Compound & Symmetry & Theory & m$_e$* [m0] \\
\hline
rhombohedral ordered Ga$_{0.4}$Al$_{0.6}$P$_{0.6}$As$_{0.4}$ & R3m, No. 160 & PBEsol & 0.35 \\
In6Te3Se2S & P1 & vdW-DF3-opt2 & 0.16 \\
SrSiAsP & I212121 & HSE06 & 0.39 \\
orthorhombic ordered Sr$_{0.5}$Ca$_{0.5}$HfO$_3$ & Pmc2$_1$, No. 26 & PBEsol & 0.74 \\
rhombohedral MgBeZn$_2$Se$_4$ & R3m, No. 160 & PBEsol & 0.14 \\
tetragonal AsGaO$_2$S & P4mm, No. 99 & r2SCAN & 0.26 \\
trigonal ordered Mg$_{0.25}$Cd$_{0.75}$S$_{0.25}$Te$_{0.75}$ & P3m1, No. 156 & PBEsol & 0.10 \\
trigonal SnSi$_5$C$_6$ & P3m1, No. 156 & GFN1-xTB (tight binding) & 0.83 \\